Relaxed structures from a DFT study of interstitial Be at the As core of the 90° Shockley partial in GaAs (F-43m)

They can include metastable forms and reference structures, such as a clean host or a free molecule. Learned potentials proposed many of the starting structures, and made any amorphous part.

The defect in the dipole's cell (As288BeGa288, charge -3, net moment 1 μB), relaxed in r2SCAN:
577
Lattice="19.6274 -19.6999 0.0151 21.968 19.6999 -0.0305 0 0 16.0337" pbc="T T T"
As 20.437 -16.83 0.02
Ga 22.723 -15.999 0.019
As 15.683 -13.54 0.018
As 22.623 -13.542 0.015
Ga 17.998 -12.716 0.02
Ga 24.902 -12.68 0.008
As 10.976 -10.274 0.02
As 17.964 -10.255 0.016
As 24.867 -10.242 0.007
Ga 20.282 -9.438 0.016
As 20.307 -6.981 0.018
As 27.169 -7.009 0.004
Ga 22.622 -6.155 0.018
Ga 29.47 -6.225 0.016
Ga 8.596 -6.124 0.019
Ga 15.692 -6.145 0.009
As 29.505 -3.807 0.008
As 8.505 -3.664 0.023
As 15.816 -3.688 0.006
As 22.724 -3.701 0.025
As 36.234 -3.746 0.021
Ga 31.804 -3.028 0.032
Ga 3.822 -2.869 0.018
Ga 18.175 -2.872 0.015
Ga 25.041 -2.869 0.028
As 18.506 -0.427 0.015
As 38.261 -0.43 0.019
Ga 1.141 0.413 0.03
Ga 20.829 0.417 0.012
As 28.143 2.806 0
As 35.457 2.813 0.005
As 21.134 2.866 0.011
As 14.355 3.007 -0.001
Ga 30.591 3.541 0.02
Ga 23.475 3.692 0.017
Ga 37.754 3.695 -0.001
Ga 16.638 3.757 0.008
As 30.599 6.054 -0.007
As 16.71 6.191 0.006
As 23.584 6.152 0.006
Ga 32.936 6.924 -0.002
Ga 19.005 6.998 0.001
Ga 25.919 6.961 0.009
As 12.133 9.434 -0.014
As 19.025 9.444 -0.002
As 25.95 9.427 0
Ga 14.436 10.22 0.008
Ga 28.278 10.244 0.004
Ga 21.324 10.267 -0.006
As 14.414 12.649 0.026
As 21.287 12.719 -0.012
As 28.251 12.713 -0.007
Ga 16.684 13.514 -0.002
Ga 23.589 13.541 -0.012
As 23.488 15.996 -0.019
Ga 18.863 16.812 -0.009
As 3.479 -0.416 0.085
As 25.269 -0.415 0.053
Ga 7.917 0.401 0.064
Ga 27.601 0.374 0.063
Ga 35.926 0.351 0.146
Ga 13.871 0.627 0.281
Ga 11.634 0.62 1.314
Ga 12.172 -6.057 1.948
As 12.232 -3.573 1.859
As 10.966 2.942 1.905
As 16.994 -16.826 2.026
Ga 19.287 -15.989 2.027
As 19.176 -13.534 2.021
As 26.051 -13.498 1.996
Ga 14.468 -12.755 2.022
Ga 21.477 -12.713 2.019
As 14.463 -10.27 2.014
As 21.439 -10.258 2.017
As 28.31 -10.242 1.994
Ga 30.62 -9.471 2.005
Ga 9.815 -9.406 2.027
Ga 16.794 -9.438 2.022
Ga 23.739 -9.425 2.016
As 16.828 -6.969 2.029
As 23.762 -6.976 2.017
As 30.605 -7.049 2.01
As 9.826 -6.909 2.018
Ga 19.163 -6.156 2.026
Ga 26.069 -6.157 2.011
Ga 32.89 -6.226 2.036
As 5.035 -3.674 2.03
As 19.279 -3.697 2.037
As 26.162 -3.709 2.016
Ga 21.615 -2.864 2.033
Ga 28.478 -2.905 2.017
Ga 14.671 -2.811 1.989
Ga 35.119 -2.82 2.011
As 28.742 -0.456 2.027
As 34.58 -0.451 1.988
Ga 17.478 0.41 2.044
Ga 39.356 0.42 2.006
As 31.745 2.737 2.041
As 4.245 2.873 2.008
As 17.71 2.868 2.012
As 24.62 2.866 2.021
Ga 34.184 3.543 2.007
Ga 20.016 3.697 2.017
Ga 27.015 3.653 2.024
Ga 6.496 3.761 1.968
Ga 13.209 3.832 1.975
As 27.085 6.128 2.011
As 34.108 6.055 1.997
As 20.127 6.154 2.006
As 13.27 6.251 2.003
Ga 29.445 6.904 2.016
Ga 8.708 7.029 1.953
Ga 15.575 6.997 2.009
Ga 22.44 6.982 2.008
As 15.584 9.43 2.011
As 22.475 9.442 2.001
As 29.466 9.404 2.002
Ga 17.873 10.254 2.002
Ga 24.791 10.266 2.001
As 17.839 12.697 1.997
As 24.767 12.728 1.996
Ga 20.125 13.529 1.994
Ga 27.085 13.562 2
As 20.028 15.975 1.988
Ga 22.304 16.813 1.987
As 22.03 19.271 2.002
As 32.891 -3.804 2.061
Ga 7.351 -2.793 2.069
As 15.19 -0.4 2.068
As 21.876 -0.412 2.053
Ga 31.146 0.324 2.083
Ga 4.669 0.425 2.075
Ga 24.21 0.424 2.059
As 7.05 -0.336 2.211
As 11.743 -0.362 3.637
Ga 35.892 0.351 3.834
Ga 11.184 -2.752 3.918
Ga 9.858 3.815 3.934
As 9.85 6.246 3.949
As 20.45 -16.824 4.031
Ga 22.737 -15.991 4.031
As 15.687 -13.544 4.02
As 22.626 -13.539 4.023
Ga 18.001 -12.718 4.022
Ga 24.915 -12.709 4.016
As 10.978 -10.278 4.025
As 17.972 -10.258 4.021
As 24.872 -10.263 4.016
Ga 13.297 -9.4 4.009
Ga 20.289 -9.437 4.021
Ga 27.167 -9.45 4.004
As 20.323 -6.981 4.022
As 27.164 -7.019 4.014
As 13.314 -6.907 3.989
Ga 29.468 -6.261 4.012
Ga 15.667 -6.114 4.031
Ga 22.638 -6.146 4.022
Ga 8.673 -6.011 4.028
As 29.481 -3.853 4.019
As 22.755 -3.695 4.024
As 36.246 -3.743 3.992
As 15.757 -3.647 4.043
As 8.7 -3.501 4.035
Ga 3.799 -2.88 4.025
Ga 18.136 -2.853 4.037
Ga 25.077 -2.864 4.026
As 3.478 -0.423 4.032
As 25.356 -0.42 4.034
As 38.243 -0.425 3.986
Ga 1.165 0.421 4.02
As 28.152 2.795 4.039
As 35.454 2.814 4
As 14.278 2.875 3.963
As 21.139 2.871 4.023
As 7.577 3.005 3.998
Ga 16.576 3.686 4.008
Ga 23.481 3.702 4.021
Ga 37.752 3.693 3.989
As 30.605 6.047 4.037
As 16.682 6.14 4.008
As 23.593 6.165 4.011
Ga 32.939 6.92 4.001
Ga 12.14 7.037 4.006
Ga 18.982 6.967 4.008
Ga 25.929 6.982 4.008
As 19.014 9.418 4.001
As 12.133 9.462 4.008
As 25.971 9.453 4.002
Ga 14.438 10.237 4.011
Ga 21.313 10.251 4.004
Ga 28.306 10.284 3.999
As 14.416 12.665 4.015
As 21.281 12.704 3.998
As 28.31 12.773 3.996
Ga 16.69 13.518 3.997
Ga 23.581 13.529 3.999
As 23.475 15.983 3.994
Ga 18.873 16.818 3.988
Ga 31.742 -3.022 4.068
As 18.461 -0.407 4.104
Ga 27.719 0.332 4.075
Ga 14.037 0.4 4.053
Ga 20.796 0.422 4.071
Ga 30.585 3.534 4.062
As 31.4 -0.638 4.347
Ga 8.081 0.617 4.298
Ga 10.314 0.609 5.338
As 34.935 -0.453 5.906
As 10.942 2.933 5.915
As 16.978 -16.827 6.03
Ga 19.28 -15.996 6.034
As 19.17 -13.537 6.03
As 26.05 -13.493 6.033
Ga 14.503 -12.717 6.02
Ga 21.475 -12.716 6.029
As 21.437 -10.259 6.027
As 14.48 -10.244 6.01
As 28.314 -10.241 6.007
Ga 30.616 -9.45 6.027
Ga 9.815 -9.408 6.027
Ga 16.81 -9.429 6.022
Ga 23.739 -9.425 6.019
As 16.845 -6.968 6.019
As 23.764 -6.976 6.026
As 30.609 -7.026 6.028
As 9.823 -6.912 6.03
Ga 32.91 -6.252 6.041
Ga 19.179 -6.154 6.024
Ga 26.073 -6.16 6.021
Ga 12.166 -6.06 6.012
As 5.013 -3.707 6.019
As 19.301 -3.699 6.023
As 26.163 -3.719 6.03
As 12.216 -3.571 6.011
Ga 21.639 -2.864 6.027
Ga 28.459 -2.882 6.004
Ga 35.109 -2.916 5.987
Ga 7.313 -2.815 6.02
As 28.984 -0.516 5.965
As 21.945 -0.417 6.038
Ga 24.274 0.42 6.032
Ga 39.335 0.42 5.987
As 4.243 2.88 6.024
As 17.683 2.865 6.021
As 24.618 2.872 6.023
Ga 13.231 3.728 5.977
Ga 20.004 3.691 6.019
Ga 26.992 3.679 6.014
Ga 34.242 3.652 6.007
Ga 6.503 3.766 6.028
As 27.077 6.148 6.014
As 34.155 6.127 6.004
As 13.257 6.177 5.995
As 20.12 6.151 6.015
Ga 29.429 6.943 6.013
Ga 8.713 7.022 5.97
Ga 15.557 6.972 6.007
Ga 22.436 6.976 6.013
As 15.577 9.411 6.008
As 22.472 9.434 6.008
As 29.459 9.429 6.008
Ga 17.871 10.236 6.003
Ga 24.789 10.253 6.006
As 17.842 12.679 5.991
As 24.759 12.711 6.001
Ga 20.125 13.528 6.001
Ga 27.074 13.537 5.996
As 20.033 15.98 5.992
Ga 22.31 16.822 6
As 22.047 19.286 6.007
As 32.883 -3.829 6.058
Ga 14.621 -2.782 6.068
As 6.769 -0.403 6.102
Ga 4.496 0.417 6.067
Ga 17.277 0.423 6.093
As 31.916 2.769 6.072
As 14.892 -0.329 6.211
Ga 32.631 0.366 6.187
As 10.205 -0.386 7.644
Ga 10.811 -2.776 7.92
Ga 27.767 0.361 7.921
Ga 35.952 0.364 7.926
Ga 9.873 3.783 7.934
As 20.448 -16.825 8.04
Ga 22.732 -15.991 8.038
As 15.682 -13.538 8.031
As 22.631 -13.533 8.033
Ga 18 -12.714 8.035
Ga 24.911 -12.667 8.025
As 10.977 -10.269 8.035
As 17.968 -10.252 8.032
As 24.882 -10.225 8.024
Ga 13.306 -9.427 8.017
Ga 20.287 -9.433 8.031
Ga 27.186 -9.416 8.011
As 13.345 -6.951 7.995
As 20.318 -6.976 8.034
As 27.205 -6.974 8.024
Ga 29.512 -6.177 8.033
Ga 8.596 -6.123 8.036
Ga 15.691 -6.144 8.024
Ga 22.636 -6.147 8.031
As 36.249 -3.786 7.98
As 8.505 -3.664 8.041
As 15.813 -3.687 8.021
As 22.75 -3.693 8.036
As 29.555 -3.735 8.026
Ga 3.828 -2.871 8.039
Ga 18.171 -2.87 8.028
Ga 25.074 -2.858 8.027
As 18.496 -0.424 8.026
As 25.382 -0.415 8.02
As 38.267 -0.437 7.999
Ga 20.814 0.422 8.016
As 28.155 2.821 8.002
As 35.455 2.811 8.01
As 7.633 2.884 8.008
As 21.132 2.871 8.024
As 14.354 3.007 8.015
Ga 30.573 3.576 8.023
Ga 23.475 3.699 8.022
Ga 37.758 3.699 8.009
Ga 16.636 3.76 8.023
As 30.598 6.076 8.009
As 9.843 6.217 7.968
As 16.709 6.194 8.017
As 23.582 6.158 8.02
Ga 32.935 6.932 8.004
Ga 12.139 7.002 7.997
Ga 19.004 6.998 8.018
Ga 25.918 6.966 8.02
As 12.132 9.432 8.005
As 19.025 9.444 8.013
As 25.949 9.43 8.016
Ga 14.438 10.208 8.014
Ga 28.278 10.245 8.016
Ga 21.325 10.264 8.012
As 14.418 12.634 8.024
As 21.291 12.715 8.006
As 28.251 12.713 8.009
Ga 16.697 13.478 7.993
Ga 23.593 13.538 8.007
As 23.495 15.992 8.003
Ga 18.87 16.798 7.994
Ga 31.873 -3.014 8.119
As 3.496 -0.416 8.113
Ga 1.167 0.418 8.063
Ga 7.918 0.401 8.083
Ga 13.869 0.628 8.3
As 32.414 -0.622 8.495
Ga 11.633 0.619 9.334
As 34.681 -0.606 9.763
As 12.232 -3.572 9.876
As 10.965 2.941 9.922
As 16.997 -16.823 10.032
Ga 19.293 -15.987 10.042
As 19.176 -13.532 10.036
As 26.05 -13.497 10.013
Ga 14.466 -12.757 10.034
Ga 21.479 -12.71 10.035
As 14.462 -10.271 10.029
As 21.442 -10.255 10.032
As 28.306 -10.244 10.011
Ga 30.612 -9.477 10.024
Ga 9.816 -9.403 10.042
Ga 16.794 -9.439 10.037
Ga 23.744 -9.42 10.033
As 30.599 -7.053 10.034
As 16.828 -6.97 10.043
As 23.771 -6.97 10.033
As 9.826 -6.907 10.035
Ga 19.163 -6.155 10.037
Ga 12.172 -6.056 9.965
Ga 26.08 -6.149 10.028
As 19.28 -3.696 10.045
As 26.176 -3.699 10.031
Ga 35.116 -3.014 9.988
Ga 21.617 -2.862 10.033
Ga 28.497 -2.9 10.044
Ga 14.671 -2.81 10.005
As 21.883 -0.41 10.034
As 28.741 -0.446 9.998
Ga 24.221 0.425 9.998
Ga 39.333 0.425 9.997
As 4.247 2.873 10.028
As 17.709 2.871 10.027
As 24.62 2.868 10.024
Ga 34.154 3.548 10.001
Ga 20.015 3.7 10.032
Ga 27.012 3.658 10.023
Ga 6.497 3.762 9.986
Ga 13.209 3.829 9.993
As 27.084 6.132 10.022
As 34.101 6.059 10.004
As 13.27 6.247 10.02
As 20.126 6.157 10.025
Ga 29.44 6.919 10.03
Ga 8.706 7.027 9.969
Ga 15.577 6.991 10.023
Ga 22.44 6.983 10.025
As 15.586 9.422 10.023
As 22.475 9.441 10.02
As 29.464 9.414 10.019
Ga 17.875 10.248 10.019
Ga 24.792 10.264 10.02
As 17.839 12.692 10.012
As 24.767 12.726 10.016
Ga 20.125 13.522 10.01
Ga 27.086 13.56 10.018
As 20.026 15.972 9.998
Ga 22.302 16.812 10.002
As 22.012 19.271 10.012
Ga 32.907 -6.327 10.064
As 32.891 -3.923 10.111
As 5.037 -3.677 10.051
Ga 7.353 -2.794 10.089
As 15.19 -0.399 10.085
Ga 4.675 0.425 10.101
Ga 17.477 0.413 10.059
As 31.704 2.769 10.062
As 7.054 -0.337 10.233
Ga 31.046 0.38 10.229
As 11.746 -0.361 11.657
Ga 11.185 -2.752 11.937
As 38.158 -0.433 11.933
Ga 35.781 0.389 11.886
As 20.449 -16.825 12.046
Ga 22.737 -15.992 12.048
As 15.678 -13.553 12.034
As 22.625 -13.539 12.04
Ga 17.996 -12.725 12.038
Ga 24.915 -12.707 12.032
As 10.979 -10.275 12.041
As 17.966 -10.264 12.036
As 24.873 -10.26 12.033
Ga 13.299 -9.398 12.025
Ga 20.284 -9.442 12.035
Ga 27.17 -9.443 12.021
As 20.315 -6.985 12.035
As 27.171 -7.009 12.034
As 13.315 -6.906 12.005
Ga 22.629 -6.151 12.031
Ga 29.475 -6.232 12.037
Ga 15.669 -6.114 12.045
Ga 8.674 -6.012 12.046
As 36.241 -3.755 12.026
As 22.739 -3.698 12.03
Ga 3.795 -2.881 12.042
Ga 18.139 -2.853 12.048
Ga 25.057 -2.865 12.026
As 3.463 -0.424 12.048
As 25.285 -0.411 12.001
Ga 1.144 0.418 12.036
Ga 27.612 0.391 11.981
As 35.425 2.836 11.995
As 14.28 2.875 11.981
As 21.141 2.869 12.035
As 7.577 3.003 12.016
Ga 16.577 3.686 12.026
Ga 23.482 3.697 12.03
Ga 37.754 3.682 11.996
Ga 9.857 3.813 11.952
As 16.682 6.14 12.027
As 9.848 6.243 11.965
As 23.594 6.161 12.027
Ga 32.939 6.925 12.017
Ga 12.139 7.031 12.022
Ga 18.982 6.968 12.029
Ga 25.931 6.977 12.026
As 19.011 9.422 12.025
As 25.971 9.449 12.02
As 12.132 9.454 12.023
Ga 14.447 10.2 12.035
Ga 21.312 10.251 12.024
Ga 28.305 10.284 12.019
As 14.431 12.618 12.048
As 21.276 12.705 12.019
As 28.311 12.772 12.015
Ga 16.692 13.5 12.019
Ga 23.578 13.529 12.016
As 23.47 15.983 12.011
Ga 18.864 16.81 11.992
As 29.504 -3.808 12.056
As 15.759 -3.646 12.057
As 8.702 -3.502 12.054
Ga 31.799 -3.032 12.102
As 18.472 -0.407 12.112
Ga 14.041 0.399 12.072
Ga 20.811 0.42 12.069
As 28.144 2.82 12.053
Ga 30.585 3.577 12.084
As 30.596 6.076 12.059
As 31.738 -0.626 12.294
Ga 8.084 0.616 12.318
Ga 10.315 0.609 13.357
As 10.943 2.933 13.932
As 16.961 -16.832 14.043
Ga 19.268 -16.007 14.046
As 19.16 -13.548 14.046
As 26.048 -13.496 14.05
Ga 14.512 -12.711 14.041
Ga 21.465 -12.728 14.045
As 21.422 -10.273 14.043
As 14.483 -10.241 14.026
As 28.311 -10.246 14.023
Ga 30.613 -9.455 14.039
Ga 9.816 -9.41 14.046
Ga 16.811 -9.428 14.039
Ga 23.722 -9.446 14.035
As 16.844 -6.968 14.035
As 23.729 -7.002 14.04
As 30.604 -7.032 14.045
As 9.825 -6.914 14.048
Ga 19.176 -6.155 14.04
Ga 26.03 -6.204 14.037
Ga 12.168 -6.06 14.029
As 26.071 -3.772 14.045
As 5.011 -3.707 14.036
As 19.295 -3.701 14.038
As 12.22 -3.571 14.029
Ga 21.632 -2.868 14.041
Ga 35.115 -2.927 14.041
Ga 7.312 -2.815 14.036
As 28.397 -0.568 14.037
As 35.095 -0.462 14.031
Ga 24.256 0.426 14.043
Ga 39.25 0.409 13.994
As 4.241 2.878 14.04
As 17.686 2.864 14.039
As 24.611 2.872 14.041
Ga 13.232 3.727 13.995
Ga 20.008 3.686 14.036
Ga 26.984 3.672 14.046
Ga 34.253 3.68 14.042
Ga 6.501 3.764 14.044
As 20.122 6.147 14.032
As 27.077 6.142 14.035
As 34.163 6.146 14.022
As 13.258 6.176 14.012
Ga 29.426 6.946 14.044
Ga 8.711 7.019 13.985
Ga 15.559 6.967 14.032
Ga 22.438 6.971 14.031
As 15.579 9.405 14.041
As 22.472 9.431 14.026
As 29.458 9.431 14.03
Ga 17.868 10.245 14.028
Ga 24.788 10.25 14.024
As 17.833 12.693 14.027
As 24.757 12.71 14.018
Ga 20.117 13.536 14.019
Ga 27.073 13.537 14.013
As 20.016 15.991 14.011
Ga 22.296 16.825 14.013
As 21.992 19.285 14.005
Ga 32.915 -6.285 14.06
As 32.903 -3.869 14.079
Ga 28.357 -2.994 14.05
Ga 14.626 -2.782 14.085
Be 30.48 -0.526 14.109
As 6.765 -0.403 14.117
As 21.935 -0.421 14.05
Ga 4.49 0.415 14.08
Ga 17.292 0.42 14.109
Ga 32.884 0.455 14.142
As 31.939 2.791 14.066
As 14.903 -0.33 14.228
As 10.204 -0.387 15.66
Ga 10.812 -2.777 15.936
As 31.69 -0.624 15.939
Ga 13.307 -9.43 16.036
Ga 27.169 -9.441 16.028
As 13.346 -6.952 16.013
As 7.633 2.884 16.024
Ga 9.873 3.785 15.95
As 9.843 6.218 15.984
Ga 12.139 7.004 16.012
